First-principles data

compound  case  method  remark  result
3C-SiC (F-43m) at a substitutional Ga doping level of 7.6×10²⁰/cm³ (1.56% of C sites)  without spin-orbit coupling, periodic arrangement of neutral dopant atoms, undoped bulk r2SCAN cell dimensions  TASK on r2SCAN geometries  not checked against measurements  calculated mean energy of the second-lowest minority-spin impurity band in the gap (above the valence band edge) 1.35 eV; calculated bottom of the second-lowest minority-spin impurity band in the gap (above the valence band edge) 1.19 eV; calculated top of the second-lowest minority-spin impurity band in the gap (above the valence band edge) 1.51 eV; filling of the second-lowest minority-spin impurity band in the gap 52 %; share on Ga of the second-lowest minority-spin impurity band in the gap 30 %; weight of the second-lowest minority-spin in-gap impurity band on the atoms neighboring Ga 24 %
4H-SiC (P63mc) with N on 6.25% of the Si sites (3.0×10²¹ cm⁻³)  periodic array of neutral dopants, site beside 4 C (quasi-cubic), at the undoped r2SCAN lattice, site symmetry m, no spin-orbit coupling  TASK on r2SCAN geometries  not checked against measurements; another form is close in energy, and other methods may prefer it; the valence band edge is ill-defined  calculated mean energy of the second-lowest minority-spin impurity band in the gap (above the valence band edge) 1.85 eV; calculated bottom of the second-lowest minority-spin impurity band in the gap (above the valence band edge) 1.46 eV; calculated top of the second-lowest minority-spin impurity band in the gap (above the valence band edge) 2.26 eV; filling of the second-lowest minority-spin impurity band in the gap 0.0 %; share on N of the second-lowest minority-spin impurity band in the gap 41 %; weight of the second-lowest minority-spin in-gap impurity band on the atoms neighboring N 29 %
Bi-substituted 4H-SiC (P63mc, 2.78% of C atoms replaced, dopant density 1.3×10²¹ cm⁻³)  periodic neutral impurity centers of 3m symmetry, hexagonal site with a first shell of 4 Si, pristine r2SCAN lattice vectors, non-SOC calculation  r2SCAN  not checked against measurements; another form is close in energy, and other methods may prefer it; the valence band edge is ill-defined  calculated mean energy of the second-lowest minority-spin impurity band in the gap (above the valence band edge) 0.64 eV; calculated bottom of the second-lowest minority-spin impurity band in the gap (above the valence band edge) 0.26 eV; calculated top of the second-lowest minority-spin impurity band in the gap (above the valence band edge) 0.940 eV; filling of the second-lowest minority-spin impurity band in the gap 100 %; share on Bi of the second-lowest minority-spin impurity band in the gap 30 %; weight of the second-lowest minority-spin in-gap impurity band on the atoms neighboring Bi 15 %
Al-doped 4H-SiC (P6₃mc, 1.56% of C sites substituted, 7.6×10²⁰ cm⁻³)  periodic neutral impurity centers of 3m symmetry, hexagonal site with a first shell of 4 Si, pristine r2SCAN lattice vectors, non-SOC calculation  HSE06 on r2SCAN geometries  not checked against measurements; another form is close in energy, and other methods may prefer it  calculated mean energy of the second-lowest minority-spin impurity band in the gap (above the valence band edge) 1.59 eV; calculated bottom of the second-lowest minority-spin impurity band in the gap (above the valence band edge) 1.45 eV; calculated top of the second-lowest minority-spin impurity band in the gap (above the valence band edge) 1.95 eV; filling of the second-lowest minority-spin impurity band in the gap 75 %; share on Al of the second-lowest minority-spin impurity band in the gap 21 %; weight of the second-lowest minority-spin in-gap impurity band on the atoms neighboring Al 33 %
3C-SiC (F-43m) with Al on 3.12% of the C sites (1.5×10²¹ cm⁻³)  periodic array of neutral dopants, at the undoped r2SCAN lattice, no spin-orbit coupling  HSE06 on r2SCAN geometries  not checked against measurements; the valence band edge is ill-defined  calculated mean energy of the second-lowest minority-spin impurity band in the gap (above the valence band edge) 1.62 eV; calculated bottom of the second-lowest minority-spin impurity band in the gap (above the valence band edge) 1.47 eV; calculated top of the second-lowest minority-spin impurity band in the gap (above the valence band edge) 1.76 eV; filling of the second-lowest minority-spin impurity band in the gap 50 %; share on Al of the second-lowest minority-spin impurity band in the gap 20 %; weight of the second-lowest minority-spin in-gap impurity band on the atoms neighboring Al 31 %